DFT results

| crystal | symmetry | method | remark | ΔE_mix vs. Cm InGaAl2P2Sb2 and Cm InGaAl2P2As2 [meV per atom] |
|---|---|---|---|---|
| ordered In0.25Ga0.25Al0.5P0.5Sb0.25As0.25 | Cm, #8 | PBEsol+D3(BJ) | doubtful: it includes the strain energy of another functional's geometry | 15.99 |